Compound & Space group & System & Theory & Remark & Result & expt. \\
\hline
GeS & Amm2 & neutral H interstitial, 24-atom cell, Ge-rich & DFT (r2SCAN) & doubtful: it includes the strain energy of another functional's geometry & formation energy 0.81 eV & - \\
L10 VPt & - & (110) surface, 17.0 Å thick film & hybrid DFT (HSE06) & - & work function 4.71 eV & - \\
Ca$_4$InSb & P4/mmm, #123 & P incorporated on the Sb sublattice ($\mathrm{P_{Sb}}$), 1 out of 4 & r2SCAN-L & - & density of states within about 0.4 eV of the Fermi level 0.392 states/eV per atom & - \\
CrWCN & P3m1, #156 & O incorporated on the N sublattice ($\mathrm{O_{N}}$), 1 out of 9 & DFT (PBEsol) & - & substitution energy -0.36 eV & - \\
Y$_2$HfN$_3$ & P-3m1, #164 & Zr incorporated on the Hf sublattice ($\mathrm{Zr_{Hf}}$), 1 out of 4 & hybrid DFT (HSE06) & - & density of states within about 0.4 eV of the Fermi level 0.158 states/eV per atom & - \\
Hf3MoC4 & P-1 & B substituting for C (next to 5 Hf and 1 Mo), 1 in 16 & DFT (PBEsol) & - & substitution energy 0.66 eV & - \\
GaAl$_4$PAs$_4$ & Imm2, #44 & - & HSE12s+SOC & - & theoretical band gap 2.00 eV & - \\
CaRhP & I4$_1$md, #109 & - & DFT (r2SCAN) & - & density of states within about 0.2 eV of the Fermi level 0.432 states/eV per atom & - \\
Ru2CoCuAl2 & P4/mmm & - & hybrid DFT (HSE06) & doubtful: it includes the strain energy of another functional's geometry & formation energy -0.20 eV per atom & - \\
VIr$_7$ & Fm-3m, #225 & neutral vanadium-on-Ir antisite (next to 10 Ir and 2 V), 32 atoms/cell & DFT (r2SCAN) & - & mean outward shift of the defect site's first shell of neighbours -0.017 Å; largest shift of a host atom 0.039 Å & - \\
La7In & Fm-3m & neutral La vacancy (next to 2 In and 10 La), 32-atom cell & r2SCAN+SOC & - & density of states within about 0.4 eV of the Fermi level 1.387 states/eV per atom & - \\
Au$_4$CuInSn$_6$ & R3, #146 & neutral vacant Sn site ($\mathrm{Va_{Sn}}$) (site 1 of 2), 24 atoms/cell & DFT (PBEsol) & - & density of states within about 0.4 eV of the Fermi level 0.389 states/eV per atom & - \\
perovskite SrIrO$_3$ & - & (100) surface, 11.2 Å thick film & r2SCAN+SOC & doubtful: the cells may differ in a second way, such as a distortion that only some of them made, so their differences needn't come from the stated change & density of states within about 0.2 eV of the Fermi level 0.657 states/eV per atom & - \\
SrCaPdGa & C2, #5 & In incorporated on the Ga sublattice ($\mathrm{In_{Ga}}$), 1 out of 7 & DFT (r2SCAN) & - & lattice constant a 4.402 Å; lattice constant b 11.53 Å; lattice constant c 4.426 Å; mean distance from the doped site to its 2 nearest neighbours 2.717 Å; change in volume per atom 1.351 % & - \\
In2Ga2AlN5 & Cm & - & r2SCAN+D3(BJ) & - & theoretical widest gap near the Fermi level 1.210 eV; theoretical gap between filled and empty levels 1.210 eV & - \\
Ta3NbV6Si6 & Amm2 & - & PET-MAD-S 1.6 (machine-learned potential) & - & shear modulus (Hill average) 123.8 GPa; Young's modulus (Hill average) 305.3 GPa; Poisson's ratio (Hill average) 0.233 & - \\
elemental rhodium & R-3m, #166 & (0001) surface, 6.5 Å thick film & rev-vdW-DF2 & - & work function 5.42 eV & Rh (Fm-3m): work function 4.98 eV (thermionic emission) \\
Ag$_5$In$_2$Sn$_2$ & P-1, #2 & (010) surface, 20.3 Å thick film & hybrid DFT (HSE06) & - & work function 4.04 eV & - \\
Nb$_6$CP$_2$ & C2/m, #12 & - & DFT (r2SCAN) & - & lattice constant a 10.44 Å; lattice constant b 3.349 Å; lattice constant c 7.825 Å & - \\
LaYGa$_2$ & P4/mmm, #123 & neutral vacant La site ($\mathrm{Va_{La}}$), 32-atom simulation cell, with respect to the elemental phases & SOGGA11 & doubtful: it includes the strain energy of another functional's geometry & formation energy 1.46 eV & - \\
Hf$_3$Zr$_2$SSe$_9$ & P3m1, #156 & Bi incorporated on the Se sublattice ($\mathrm{Bi_{Se}}$) (site 1 of 9), 1 out of 36 & DFT (PBEsol) & doubtful: the moment doesn't fit the electron count, so bands are partly filled on this k-mesh & net spin moment of the cell 0.703 μB; largest spin moment on one atom 0.298 μB & - \\
MoCoGe & Pnma, #62 & (001) surface, 3.5 Å thick film & DFT (r2SCAN) & doubtful & density of states within about 0.2 eV of the Fermi level 0.678 states/eV per atom & - \\
Cs$_3$NaTe$_4$ & Immm, #71 & - & hybrid DFT (HSE06) & - & theoretical band gap 0.98 eV & - \\
Au$_8$Ga$_2$Sb & C2/m, #12 & (110) surface, 7.5 Å thick film & BEEF-vdW & doubtful: it includes the strain energy of another functional's geometry & surface energy 0.49 J/m² & - \\